Formula; Space group; Case; Theory; Remark; Result
MoW4Ta2; R-3m; -; EAM (force field); -; bulk modulus K 260 GPa
Sc4SnSe3; Cmmm; -1.5% biaxial strain in the (010) plane; GGA-PBEsol; -; V/N 20.3 A^3/atom
Rb3CsP2Br10; Pmm2; -; GGA-PBEsol; without LO-TO splitting; highest-frequency Γ mode without LO–TO splitting 377 cm-1
Pb2TiSiO6; P4/mmm; -; r²SCAN; -; hole conductivity effective mass (directional harmonic mean) 0.422 m₀
Sn4ZrS4Se6; P3m1; -; DFT-LDA; -; computed minimum direct energy gap 0.717 eV
GaBrI2; P-1; at 4 GPa; GW (G0W0 from HSE06); -; computed minimum direct energy gap 3.679 eV
Al8Ru2Ni3Rh3; P4/mmm; P4/mmm site ordering, fraction of unlike pairs = 83%; HSE03+SOC; -; computed band gap 0.00 eV
Ti2ZrBa3O9; Pmm2; -; r²SCAN; -; average electron effective mass 0.81 m₀
ordered Cd0.25Hg0.75Te; I-42m; -; Stillinger-Weber (force field); -; V/N 33.8 A^3/atom
Te2O2SeS; Pm; -2% biaxial strain in the (001) plane; SevenNet-l3i5+D3(BJ) (machine-learned potential); doubtful: it relaxed to a cell whose proportions differ from the given one's by over 8%; "total energy per atom referenced to zero strain 3.012 meV/atom; half-trace of the in-plane stress tensor (compression negative) -1.435 GPa"
InMoNbC; P-3m1; -; RPA@r2SCAN; -; E_f -0.28 eV/atom
CdHgSSe; Cm; -; HSE; -; E_f -0.50 eV/atom